1. La-substituted ZnO (P63mc, Zn-site dopant fraction 1.39%, dopant density 5.9×10²⁰ cm⁻³), non-SOC calculation, ordered array of neutral impurities, host at its undoped r2SCAN lattice constants: TASK on r2SCAN geometries (remark: the same calculation in HSE06 missed its lab check) E_F − E_V 2.853 eV, absorption-edge blueshift 0.880 eV, m*_opt (electrons) 0.401 m_0, unscreened plasma frequency 1.42 eV
2. 3C-SiC:S (F-43m, 1.56% of Si sites, [S] = 7.6×10²⁰ cm⁻³), regular array of uncharged dopant atoms, r2SCAN-optimized cell of the undoped host, site point group -43m, spin-orbit effects omitted: TASK on r2SCAN geometries (remark: the same calculation in HSE06 missed its lab check; another form is close in energy, and other methods may prefer it) E_F − E_V 2.504 eV, m*_opt (electrons) 0.372 m_0, unscreened plasma frequency 2.37 eV
3. α-Ga2O3 (R-3c) with Cl on 4.17% of the O sites (2.6×10²¹ cm⁻³), periodic array of neutral dopants, at the undoped r2SCAN lattice, no spin-orbit coupling: LAK on r2SCAN geometries (remark: the same calculation in HSE06 missed its lab check) E_F − E_V 5.639 eV, m*_opt (electrons) 0.552 m_0, unscreened plasma frequency 2.54 eV
4. Zn2SnO4 (P4122) with 3.12% of the Zn atoms replaced by Sb (7.7×10²⁰ cm⁻³), neutral dopant in a periodic supercell, site coordinated by 4 O, undoped r2SCAN lattice parameters, site symmetry 2, without SOC: r²SCAN (remark: the same calculation in HSE06 missed its lab check; the Fermi level is uncertain) E_F − E_V 3.076 eV, absorption-edge blueshift 1.066 eV
5. MgZnO2 (Pmc21) with Al replacing 6.25% of the Mg atoms, i.e. 1.3×10²¹ Al atoms per cm³, chemically ordered alloy, periodic neutral impurities, r2SCAN lattice of the undoped host, spin-orbit coupling neglected: LAK on r2SCAN geometries (remark: the same calculation in HSE06 missed its lab check) E_F − E_V 3.887 eV, absorption-edge blueshift 1.045 eV, m*_opt (electrons) 0.508 m_0, unscreened plasma frequency 1.90 eV
6. SnO2 (P42/mnm) heavily doped with I to 1.1×10²¹ cm⁻³ (2.08% substitution of O), periodic array of neutral dopants, undoped r2SCAN lattice, site symmetry m, no SOC: TASK on r2SCAN geometries (remark: the same calculation in HSE06 missed its lab check; another form is close in energy, and other methods may prefer it; the Fermi level is uncertain) E_F − E_V 3.994 eV, absorption-edge blueshift 1.536 eV
7. Zn2SnO4 (P4122) with 3.12% of the Zn atoms replaced by Ti (7.7×10²⁰ cm⁻³), charge-neutral periodic doping, site bonded to 6 oxygen atoms, cell fixed to the undoped r2SCAN lattice, no spin-orbit interaction: TASK on r2SCAN geometries (remark: the same calculation in HSE06 missed its lab check) E_F − E_V 3.765 eV, absorption-edge blueshift 0.864 eV, m*_opt (electrons) 0.427 m_0, unscreened plasma frequency 1.58 eV
8. GaAlAs2 (P-4m2) with S on 1.56% of the As sites (3.4×10²⁰ cm⁻³), ordered alloy, periodic array of neutral dopants, at the undoped r2SCAN lattice, no spin-orbit coupling: LAK on r2SCAN geometries (remark: the same calculation in HSE06 missed its lab check; the sampled k-points may miss some valleys) E_F − E_V 2.083 eV, absorption-edge blueshift 0.141 eV, m*_opt (electrons) 0.315 m_0, unscreened plasma frequency 1.22 eV
9. Zn2SnO4 (P4122) with 6.25% of the Sn atoms replaced by Ta (7.7×10²⁰ cm⁻³), non-SOC calculation, ordered array of neutral impurities, host at its undoped r2SCAN lattice constants: LAK on r2SCAN geometries (remark: the same calculation in HSE06 missed its lab check) E_F − E_V 3.255 eV, absorption-edge blueshift 0.985 eV, m*_opt (electrons) 0.407 m_0, unscreened plasma frequency 1.62 eV
10. Bi-substituted ZnO (P63mc, Zn-site dopant fraction 2.78%, dopant concentration 1.2×10²¹ cm⁻³), non-SOC calculation, ordered array of neutral impurities, host at its undoped r2SCAN lattice constants: TASK on r2SCAN geometries (remark: the same calculation in HSE06 missed its lab check) E_F − E_V 3.195 eV, absorption-edge blueshift 1.269 eV, m*_opt (electrons) 0.515 m_0, unscreened plasma frequency 1.77 eV
11. Ga_Zn-doped MgZnO2 (Pmc2_1, 3.12% of Zn sites, 6.6×10^20 cm^-3), chemically ordered alloy, periodic neutral impurities, r2SCAN lattice of the undoped host, spin-orbit coupling neglected: LAK on r2SCAN geometries (remark: the same calculation in HSE06 missed its lab check) E_F − E_V 3.537 eV, absorption-edge blueshift 0.689 eV, m*_opt (electrons) 0.440 m_0, unscreened plasma frequency 1.44 eV
12. MgZnO2 (Pmc21) with Ce on 12.5% of the Zn sites (2.6×10²¹ cm⁻³), ordered alloy, periodic array of neutral dopants, at the undoped r2SCAN lattice, no spin-orbit coupling: r²SCAN (remark: the same calculation in HSE06 missed its lab check; the band is ill-defined, so it's taken as rigid; dopant states pin the Fermi level, so the carrier count is an estimate) E_F − E_V 4.228 eV, absorption-edge blueshift 1.592 eV